When TiAg4Te3S (Cm, #8) is calculated with r2SCAN+rVV10+SOC, the ΔHf is -0.35 eV/atom.
When B6P2AsSb3 (P3m1) is calculated with DFT-HSE06, the ΔHf is 0.12 eV/atom.
When Al3Co3V2NbLi3 (Imm2, #44) is calculated with DFT-PBEsol, the ΔHf is -0.29 eV/atom.
We ran DFT (LDA) on YNi2In (P63/mmc) (remark: doubtful: it includes the strain energy of another functional's geometry) and found that its ΔHf is -0.42 eV/atom.
We ran DFT (LDA) on AlNbO4 (Cmmm) and found that its ΔHf is -3.15 eV/atom.
When Pb6SeSTe4 (C2/m) is calculated with r2SCAN+rVV10 (remark: doubtful: it includes the strain energy of another functional's geometry), the ΔHf is -0.56 eV/atom.
When SnPbK2As2 (P3m1, #156) is calculated with LAK, the ΔHf is -0.45 eV/atom.
When Zn3Mg2SSe4 (Cm, #8) is calculated with DFT (LDA), the ΔHf is -0.91 eV/atom.